DFT results

Task: estimate the GGA-PBEsol result for D019 Fe3Ga (10-10) (4.4 Å thick layer).
Answer: mean nearest-neighbour distance 2.369 Å, height difference between the highest and lowest nuclei in the film 3.054 Å and minimum atomic pair distance r_min 2.323 Å

Q: What does GGA-PBEsol give for Zn substituting for Al in CaCuAl (P31m) (1 in 9)?
A: The substitutional energy is 0.30 eV.

Task: estimate the HSE result for tetragonal Mo4Ta5W (110) (P4/mmm, No. 123) (6.8 Å thick layer) (remark: doubtful: it includes the strain energy of another functional's geometry).
Answer: specific surface energy 3.15 J m⁻²

Task: estimate the HSE result for a neutral Pd antisite on the Pt site in orthorhombic Mg2PdPt (Cmmm, No. 65) (32-atom supercell).
Answer: density of states within about 0.4 eV of the Fermi energy 0.203 states/eV per atom

Q: What does PBEsol+D3(BJ) give for an As-on-Se substitution in monoclinic In2SeTe (Cm, No. 8) (1 out of 9) (remark: doubtful)?
A: The M_tot per cell is 0.016 μ_B and the largest atomic spin magnetic moment is 0.001 μ_B.

Q: What does PBEsol+U give for a neutral Cu interstitial in Sr2MnSi2O7 (P-421m) (48-atom cell)?
A: The M_tot per cell is 19 μ_B and the largest atomic spin magnetic moment is 4.566 μ_B.

Q: What does PET-OMat-S (machine-learned potential) give for monoclinic AlGaSe3 (Cc, No. 9)?
A: The elastic Debye temperature θ_D is 244.3 K.

Task: estimate the HSE result for a Cl-on-O substitution (1-fold site) in trigonal BaO8P2Y (P-3m1, No. 164) (1 out of 24).
Answer: substitutional energy -1.62 eV

Q: What does MGGAC give for cubic LuMoO6Ra2 (Fm-3m, No. 225)?
A: The density of states within about 0.2 eV of the Fermi energy is 0.413 states/eV per atom.

Task: estimate the HSE result for a neutral Ir interstitial in Sr2IrGe (Amm2) (32-atom cell, from the pure elements) (remark: doubtful: it includes the strain energy of another functional's geometry).
Answer: E_form 1.45 eV

Task: estimate the r²SCAN result for PtPdTe2Se2 (Pc).
Answer: cell length a 6.495 Å, lattice parameter b 6.418 Å and c 6.410 Å

Q: What does r²SCAN give for tetragonal FePdZr2 (110) (P4/mmm, No. 123) (4.5 Å thick layer)?
A: The computed electronic band gap is 0.00 eV.

Q: What does GGA-PBEsol give for tetragonal AuIn3Zr4 (P4/mmm, No. 123)?
A: The lowest ω_opt(Γ) (< 0 if imaginary) is 54.13 cm-1.

Task: estimate the PBEsol+DMFT result for V3CrAl5 (Imm2).
Answer: largest long-lived d-shell local moment in the paramagnetic state 1.131 μ_B, max. d-shell μ_inst 2.323 μ_B and quasiparticle mass enhancement 1.691

Q: What does HISS give for the (100) surface of Pt5Sn (C2/m) (16.7 Å film)?
A: The E_vac − E_F is 5.04 eV.

Q: What does r²SCAN give for trigonal Au2Pt (11-20) (P-3m1, No. 164) (5.7 Å thick layer)?
A: The specific surface energy is 1.43 J m⁻².

Task: estimate the SG4 result for a slab cut parallel to the (100) plane of AlCa2F8 (~13 Å thick, indexed on the ordered crystal's axes, outermost Ca replaced by Mg).
Answer: E_vac − E_F 8.37 eV

Q: What does HSE give for cubic Ca7Sr (Fm-3m, No. 225)?
A: The density of states within about 0.4 eV of the Fermi energy is 0.925 states/eV per atom.

Q: What does GGA-PBEsol give for Zn2Si2AsP3 (C2)?
A: The volume is 19.3 Å³/atom.

Task: estimate the r²SCAN result for trigonal Co2Rh3Ru (P3m1, No. 156).
Answer: formation energy per atom 0.07 eV/atom

Task: estimate the GGA-PBEsol result for AlIn2B3P3Sb3 (P31m).
Answer: volume 20.7 Å³/atom

Task: estimate the GGA-PBEsol result for the (10-10) surface of GdLa2O3 (P-3m1) (9.2 Å film).
Answer: density of states within about 0.2 eV of the Fermi energy 0.454 states/eV per atom and near-E_F spin polarization -3.69 %

Q: What does r2SCAN+rVV10 give for orthorhombic FeGeNb (001) (Pnma, No. 62) (10.5 Å thick layer)?
A: The net spin moment is 0.88 μ_B/atom.

Task: estimate the r²SCAN result for Al substituting for Ge in CaPtGe (P21/c) (12.5% Al).
Answer: cell length a 6.056 Å, lattice parameter b 5.913 Å, c 7.878 Å, avg. dopant–NN distance (3 neighbors) 2.444 Å and ΔV_atom/V_atom 0.135 %